Computed values

wurtzite aluminium antimonide (P6_3mc) was studied in DFT (PBE) (remark: doubtful: it includes the strain energy of another functional's geometry), where its energy difference ΔE with respect to the zincblende phase equals 6.62 meV atom⁻¹.